Crystal, Space group, System, Functional, Remark, Result
HgCd3MgTe5, "Cm, #8", "(0 1 0) facet, 9.2 Å film", DFT (PBEsol), -, surface energy 0.27 J/m²
PbAgCsF6, "P312, #149", "gallium-for-lead substitution, 16.7% Ga", DFT (PBEsol), "doubtful: the moment doesn't fit the electron count, so bands are partly filled on this k-mesh", net spin moment of the cell 0.761 μB; largest spin moment on one atom 0.193 μB
GaIrSrBa, "R3m, #160", "(11-20) facet, 8.7 Å film", HSEsol+SOC, doubtful: it includes the strain energy of another functional's geometry, surface energy 0.62 J/m²
Pt6Ba2SiAs, "R-3m, #166", -, MACE-MPA-0 (machine-learned potential), -, shear modulus (Hill average) 30.99 GPa; Young's modulus (Hill average) 85.18 GPa; elastic constant C11 172.6 GPa; elastic constant C12 98.04 GPa; elastic constant C13 80.45 GPa; elastic constant C33 156.9 GPa
ScAuZnAl, F-43m, "(110) surface, 6.8 Å film", MGGAC, -, work function 4.19 eV
IrB3, "P63/mmc, #194", "carbon-for-boron substitution (6-fold site), 1 in 54", HSE12, -, density of states within about 0.4 eV of the Fermi level 0.278 states/eV per atom
SnHfS2Te2, "P3m1, #156", "neutral tin vacancy (next to 6 S), 36-atom cell", r2SCAN+D3(BJ), -, density of states within about 0.4 eV of the Fermi level 0.593 states/eV per atom
Al3ZnSr2, "Cm, #8", "(0 1 0) facet, 4.7 Å film", hybrid DFT (HSE06), doubtful: it includes the strain energy of another functional's geometry, surface energy 0.86 J/m²
Bi8Se5STe6, "Pm, #6", -, rev-vdW-DF2, -, energy of mixing from Bi4Se3Te3 and Bi4S3Te3 in the R3m structure -0.246 meV/atom
NiSeO4, Cmcm, "S substituting for Se, 1 in 6", PBEsol+DMFT, -, largest lasting moment of a d shell in the paramagnet 1.874 μB; largest instantaneous moment of a d shell 1.911 μB
InSc4C2S, "P-6m2, #187", "silicon-for-indium substitution, 1 in 4", r2SCAN+SOC, -, substitution energy 0.52 eV
CdK2GeSe4, "I-4, #82", "(1 0 0) facet, 11.3 Å film", r2SCAN+rVV10, -, calculated band gap 2.00 eV
Cu2Au5Mn, "Pbam, #55", "neutral manganese-on-gold antisite defect (site 2 of 3), 32-atom cell", DFT (r2SCAN), -, density of states within about 0.4 eV of the Fermi level 0.309 states/eV per atom; spin polarisation near the Fermi level -14.55 %; net spin moment of the cell 22.29 μB; largest spin moment on one atom 4.320 μB
AlScGe, -, "film, in (100) orientation,, about 8 Å thick (on the ordered crystal's own axes), with In for the outermost Al", DFT (r2SCAN), -, density of states within about 0.2 eV of the Fermi level 0.451 states/eV per atom
Cd2HgTe3, Cmc21, -, hybrid DFT (HSE06), -, calculated band gap 1.01 eV
Al7Ti3, "P-1, #2", "neutral aluminum vacancy (site 1 of 4), 30-atom cell, Al-rich", hybrid DFT (HSE06), doubtful: it includes the strain energy of another functional's geometry, formation energy 1.88 eV